polar orthorhombic (Pca21) Hf0.5Zr0.5O2 with Er on 6.25% of the cation sites and compensating vacancies on 1.56% of the O sites, clamped to the polar phase's (001) plane at 0% biaxial strain, in its own lowest orientation, one quasi-random Hf15Zr15Er2O63 cell
functional: r2SCAN+rVV10
average AIM (Bader) charge of Er: 2.20 e
average AIM (Bader) charge of Hf: 2.73 e
average AIM (Bader) charge of Zr: 2.69 e
average AIM (Bader) charge of O: -1.36 e